Calculated properties

At the PBE level, tin substituting for indium (site 4 of 4) in As$_6$In$_7$Sb in I$\bar{4}$m2 (14.3% Sn-doped) shows a calculated gap between the highest occupied and lowest unoccupied levels of 0.000 eV.
At the PBEsol level, a neutral silicon-on-germanium antisite (site 4 of 7) in Ge$_7$Si$_4$Sn in P3m1 (simulation box of 48 atoms) shows a calculated gap between the highest occupied and lowest unoccupied levels of 0.000 eV.
At the PBE+D3(BJ) level, a neutral selenium-on-tellurium antisite (next to 3 Ga) in GaInSeTe in P3m1 (simulation box of 32 atoms) shows a calculated gap between the highest occupied and lowest unoccupied levels of 0.186 eV.
At the HSE06 level, antimony substituting for silicon (site 2 of 4) in C$_5$Si$_4$Sn in R3m (1 of 12 replaced) shows a calculated gap between the highest occupied and lowest unoccupied levels of 0.000 eV.